First-principles data

compound & space group & case & theory & remark & highest optical phonon frequency at Γ [cm⁻¹] \\
\hline
Nb2C & P-3m1 & uniaxial strain ∥ [0001]: -3.6% & r2SCAN & without LO-TO splitting & 625 \\
Ni2CuGa & P4/mmm & +2.25% shear deformation between [110] and [001] & PBEsol & without LO-TO splitting & 283 \\
CsMgAgS2 & Cmme & +3% biaxial strain in the (010) plane & PBEsol & without LO-TO splitting & 366 \\
ZrCoZn & Cmcm & uniaxial strain ∥ [001]: -0.8% & r2SCAN & without LO-TO splitting & 256 \\
Ba2HfZrO6 & Fm-3m & - & MACE-MPA-0+D3(BJ) (machine-learned potential) & without LO-TO splitting & 777 \\
Tl3SO4F & P-43m & on the lattice of Cs3SO4F & HSE06 & without LO-TO splitting & 1036 \\
AgCuAsO4 & I-4 & +1.5% shear deformation between [100] and [001] & r2SCAN & without LO-TO splitting & 790 \\
C2H3HgClN & P21/m & - & rVV10 & without LO-TO splitting & 3032 \\
Ga2IBr & C2/m & - & LDA & without LO-TO splitting & 329 \\
Zr3As2O3 & Cmcm & - & SevenNet-l3i5 (machine-learned potential) & without LO-TO splitting & 671 \\
δ-WN & - & +5.4% shear deformation between [1-100] and [11-20] & optB86b-vdW & without LO-TO splitting & 485 \\
ZrSnSSe3 & P3m1 & at 2 GPa & HSE06+D3 & without LO-TO splitting & 325 \\
AgS2 & Pa-3 & - & r2SCAN & without LO-TO splitting & 555 \\
MgCdZn2S4 & Cm & - & r2SCAN & without LO-TO splitting & 354 \\
CdZn3Se2Te2 & Pm & -2.4% isotropic strain within the (010) plane & PBEsol & without LO-TO splitting & 224 \\
RbMgH2F & P4/mmm & uniaxial strain ∥ [110]: +0.75% & r2SCAN & without LO-TO splitting & 1074 \\
LiBaTlSb2 & I-4m2 & - & PBEsol & without LO-TO splitting & 236 \\
BaNiIn & P63/mmc & - & MACE-MPA-0 (machine-learned potential) & without LO-TO splitting & 174 \\
InGaAl3P5 & Imm2 & -0.5% isotropic strain within the (001) plane & r2SCAN & without LO-TO splitting & 475 \\
In3Ga2P4Sb & R3m & - & GFN1-xTB (tight binding) & without LO-TO splitting & 360 \\
BeZn3Se2Te2 & Pmm2 & at 4.5 GPa & PBEsol & without LO-TO splitting & 508 \\
C6N6O3 & P63/m & at 1 GPa & MACE-MPA-0+D3(BJ) (machine-learned potential) & doubtful: it relaxed to a cell whose proportions differ from the given one's by over 8%; without LO-TO splitting & 2197 \\
ICl3 & P-1 & at 4 GPa & PET-OMAD-S+D3(BJ) (machine-learned potential) & without LO-TO splitting & 362 \\
LaCuSb2 & P4/nmm & - & HSE06 & without LO-TO splitting & 170 \\